DFT results

rev-vdW-DF2 predicts that Ru on Mo's site in free-standing monolayer 2H-MoTe2 (remark: a lower bound, as the guest's own compounds aren't counted; not checked against measurements) has a neutral-state formation energy at Mo-rich chemical potentials, with hexagonal close-packed ruthenium as the Ru source of 1.15 eV and a neutral-state formation energy at Te-rich chemical potentials, with hexagonal close-packed ruthenium as the Ru source of 0.62 eV. rev-vdW-DF2 gives Br on Se's site in free-standing monolayer 2H-WSe2 (remark: a lower bound, as the guest's own compounds aren't counted; not checked against measurements) an E_form (neutral, W-rich, solid Br reservoir) of 1.06 eV and an E_form (neutral, Se-rich, solid Br reservoir) of 1.80 eV. r2SCAN+rVV10 gives substitutional Ti on the W site next to S vacancy in freestanding 2H-WS2 monolayer (remark: a lower bound, as the guest's own compounds aren't counted; not checked against measurements) a neutral-state formation energy at W-rich chemical potentials, with hexagonal close-packed titanium as the Ti source of 1.14 eV and a neutral-state formation energy at S-rich chemical potentials, with hexagonal close-packed titanium as the Ti source of -0.14 eV. r2SCAN+rVV10 gives Sb on In's site in free-standing monolayer InSe (remark: a lower bound, as the guest's own compounds aren't counted; not checked against measurements) an E_form (neutral, In-rich, solid Sb reservoir) of 2.22 eV and an E_form (neutral, Se-rich, solid Sb reservoir) of 1.02 eV.